Computed values

DFT-r2SCAN predicts that Pb substituting for Si in Mn5Si3-type Zr5Si3 [P63/mcm] (16.7% Pb) has a lattice parameter along the a axis of 8.085 Å, a cell length c of 5.632 Å, a ⟨d⟩ from the doped site to its 11 NNs of 3.030 Å and a change in average atomic volume of 3.753 %.
DFT-r2SCAN predicts that a substitutional lanthanum impurity at the tantalum site (La_Ta) in C40 tantalum disilicide [P6422, No. 181] (1-in-18 replacement) has a lattice parameter along the a axis of 4.813 Å, a cell length c of 6.639 Å, a ⟨d⟩ from the doped site to its 10 NNs of 2.855 Å and a change in average atomic volume of 2.734 %.
DFT-PBEsol gives LiUBO5 [P21/c, No. 14] a lattice parameter along the a axis of 5.792 Å, a b-axis lattice constant of 10.56 Å and a cell length c of 6.823 Å.
DFT-PBEsol gives ordered Mg0.5Zn0.5S0.25Se0.75 [Cm, No. 8] a lattice parameter along the a axis of 6.971 Å, a b-axis lattice constant of 4.027 Å, a cell length c of 13.49 Å, a ρ_calc of 3.992 g/cm3, a nearest-neighbor distance averaged over all atoms of 2.454 Å and an average distance between S and its 4 nearest neighbours of 2.424 Å.
DFT-r2SCAN predicts that a substitutional tungsten impurity at the hafnium site (W_Hf) in ScHfPd4Ga2 [P-6m2, No. 187] (1-in-4 replacement) has a lattice parameter along the a axis of 4.266 Å, a cell length c of 8.479 Å, a ⟨d⟩ from the doped site to its 8 NNs of 2.765 Å and a change in average atomic volume of -1.108 %.
DFT-PBEsol gives a substitutional erbium impurity at the yttrium site (Er_Y) in YSnF7 [P21, No. 4] (1-in-4 replacement) a lattice parameter along the a axis of 5.942 Å, a b-axis lattice constant of 5.736 Å, a cell length c of 8.145 Å, a ⟨d⟩ from the doped site to its 8 NNs of 2.258 Å and a change in average atomic volume of -0.128 %.
DFT-r2SCAN gives YAuBi2 [P4/mmm, No. 123] a lattice parameter along the a axis of 4.911 Å and a cell length c of 4.268 Å.
DFT-r2SCAN predicts that Y3FeAl3Si2 [P-62m] has a lattice parameter along the a axis of 6.867 Å and a cell length c of 4.175 Å.
DFT-r2SCAN predicts that a substitutional phosphorus impurity at the arsenic site (P_As) (site 2 of 2) in ordered InAs0.75Sb0.25 [I-42m, No. 121] (1-in-12 replacement) has a lattice parameter along the a axis of 6.217 Å, a cell length c of 12.38 Å, a ⟨d⟩ from the doped site to its 4 NNs of 2.600 Å and a change in average atomic volume of -0.718 %.
DFT-r2SCAN predicts that a substitutional silver impurity at the gold site (Ag_Au) in CrPd9Au2 [P4/mmm, No. 123] (1-in-4 replacement) (remark: not the ground state) has a lattice parameter along the a axis of 3.928 Å, a cell length c of 11.85 Å, a ⟨d⟩ from the doped site to its 12 NNs of 2.803 Å and a change in average atomic volume of -0.106 %.
r²SCAN+D3(BJ) predicts that Pd3Se4 [R-3m, No. 166] has a lattice parameter along the a axis of 3.746 Å and a cell length c of 33.49 Å.
DFT-PBEsol gives a thin (110)-oriented layer of ordered InP0.5Sb0.5 (roughly 9 angstroms thick) a lattice parameter along the a axis of 7.556 Å, a b-axis lattice constant of 7.556 Å, a nearest-neighbor distance averaged over all atoms of 2.602 Å and a thickness between the outermost atoms of 7.232 Å.
DFT-r2SCAN predicts that Ni5Cu7 [P3m1, No. 156] has a lattice parameter along the a axis of 2.491 Å and a cell length c of 24.63 Å.
HSE06+D3 gives MgAu2F8 [C2/m] a lattice parameter along the a axis of 8.939 Å, a b-axis lattice constant of 6.468 Å and a cell length c of 5.452 Å.
DFT-r2SCAN gives AuAg2In4 [P-1, No. 2] a lattice parameter along the a axis of 4.423 Å, a b-axis lattice constant of 5.762 Å, a cell length c of 6.846 Å, a ρ_calc of 9.202 g/cm3, a nearest-neighbor distance averaged over all atoms of 2.810 Å and an average distance between Ag and its 10 nearest neighbours of 2.927 Å.
DFT-r2SCAN gives a substitutional tin impurity at the selenium site (Sn_Se) in zinc-blende mercury(II) selenide [F-43m, No. 216] (6.25% Sn substitution) a lattice parameter along the a axis of 6.208 Å, a ⟨d⟩ from the doped site to its 4 NNs of 2.711 Å and a change in average atomic volume of 1.186 %.
DFT-r2SCAN gives Cl substituting for S (site 2 of 2) in Y6SbP2S3 [P-1] (1 in 9) a lattice parameter along the a axis of 4.031 Å, a b-axis lattice constant of 8.108 Å, a cell length c of 9.014 Å, a ⟨d⟩ from the doped site to its 6 NNs of 3.015 Å and a change in average atomic volume of 0.478 %.
DFT-r2SCAN predicts that Ag substituting for Sn in IrSn2 [Fm-3m] (1 in 16) has a lattice parameter along the a axis of 6.356 Å, a ⟨d⟩ from the doped site to its 4 NNs of 2.840 Å and a change in average atomic volume of -0.255 %.
DFT-r2SCAN gives Sc6AsS5 [C2/m] a lattice parameter along the a axis of 6.439 Å, a b-axis lattice constant of 11.14 Å, a cell length c of 6.440 Å, a ρ_calc of 3.849 g/cm3, a nearest-neighbor distance averaged over all atoms of 2.616 Å and a conventional-cell β of 109.5 °.
DFT-r2SCAN predicts that SrMg2Ag [Cmcm, No. 63] has a lattice parameter along the a axis of 4.470 Å, a b-axis lattice constant of 11.36 Å, a cell length c of 8.509 Å, a ρ_calc of 3.754 g/cm3, a nearest-neighbor distance averaged over all atoms of 2.962 Å and a smallest interatomic separation of 2.881 Å.
DFT-PBEsol gives a thin (11-20)-oriented layer of InGaTe (roughly 8 angstroms thick) a lattice parameter along the a axis of 5.331 Å, a b-axis lattice constant of 7.154 Å, a nearest-neighbor distance averaged over all atoms of 2.814 Å and a thickness between the outermost atoms of 6.361 Å.
DFT-r2SCAN gives SrZnB2O5 [C2, No. 5] a lattice parameter along the a axis of 6.229 Å, a b-axis lattice constant of 9.085 Å and a cell length c of 3.809 Å.
r²SCAN+D3(BJ) gives In7GaSe8 [Cm] a lattice parameter along the a axis of 13.82 Å, a b-axis lattice constant of 7.978 Å, a cell length c of 8.703 Å, a ρ_calc of 5.403 g/cm3, a nearest-neighbor distance averaged over all atoms of 2.594 Å and a conventional-cell β of 105.4 °.
DFT-r2SCAN gives ordered PbSe0.5Te0.5 [Pm, No. 6] a lattice parameter along the a axis of 6.500 Å, a b-axis lattice constant of 6.366 Å and a cell length c of 10.02 Å.
DFT-r2SCAN gives a substitutional gallium impurity at the tin site (Ga_Sn) (next to 4 Si) in ordered Sn0.375Ge0.375Si0.25 [Pmm2, No. 25] (1-in-12 replacement) a lattice parameter along the a axis of 4.122 Å, a b-axis lattice constant of 4.208 Å, a cell length c of 12.00 Å, a ⟨d⟩ from the doped site to its 4 NNs of 2.432 Å and a change in average atomic volume of -1.613 %.
DFT-r2SCAN predicts that ordered Mn2Ga0.5Al0.5 [Cmmm, No. 65] has a lattice parameter along the a axis of 3.925 Å, a b-axis lattice constant of 8.823 Å, a cell length c of 3.925 Å, a ρ_calc of 7.731 g/cm3, a nearest-neighbor distance averaged over all atoms of 2.398 Å and a smallest interatomic separation of 2.342 Å.
DFT-PBEsol predicts that Cu substituting for Pt (site 3 of 5) in RuPt12Pd3 [P4/mmm] (1 in 24) has a lattice parameter along the a axis of 3.884 Å, a cell length c of 15.60 Å, a ⟨d⟩ from the doped site to its 12 NNs of 2.742 Å and a change in average atomic volume of -0.625 %.
DFT-r2SCAN gives a substitutional tantalum impurity at the gallium site (Ta_Ga) in digallium pentatelluride [I4/m, No. 87] (1-in-8 replacement) a lattice parameter along the a axis of 8.150 Å, a cell length c of 6.967 Å, a ⟨d⟩ from the doped site to its 4 NNs of 2.714 Å and a change in average atomic volume of 1.001 %.
DFT-PBEsol gives Sb substituting for Bi (12-fold site) in Ba2GaBi5 [I4mm] (1 in 20) a lattice parameter along the a axis of 6.947 Å, a cell length c of 10.73 Å, a ⟨d⟩ from the doped site to its 12 NNs of 3.730 Å and a change in average atomic volume of 1.252 %.
DFT-r2SCAN gives a substitutional tin impurity at the gallium site (Sn_Ga) in ordered Ba0.5Sr0.5Ga2O4 [Imm2, No. 44] (1-in-8 replacement) a lattice parameter along the a axis of 8.392 Å, a b-axis lattice constant of 9.400 Å, a cell length c of 5.338 Å, a ⟨d⟩ from the doped site to its 4 NNs of 2.053 Å and a change in average atomic volume of 2.530 %.
DFT-r2SCAN predicts that a substitutional indium impurity at the magnesium site (In_Mg) in Mg2LaPt2 [P2/m, No. 10] (1-in-12 replacement) has a lattice parameter along the a axis of 4.246 Å, a b-axis lattice constant of 4.274 Å, a cell length c of 5.888 Å, a ⟨d⟩ from the doped site to its 8 NNs of 2.872 Å and a change in average atomic volume of 0.530 %.
DFT-r2SCAN predicts that a substitutional aluminum impurity at the germanium site (Al_Ge) (next to 2 Ge, 3 Si and 5 W) in ordered W0.8Mo0.2GeSi [P1, No. 1] (1-in-10 replacement) has a lattice parameter along the a axis of 4.612 Å, a b-axis lattice constant of 6.530 Å, a cell length c of 7.996 Å, a ⟨d⟩ from the doped site to its 10 NNs of 2.664 Å and a change in average atomic volume of -0.122 %.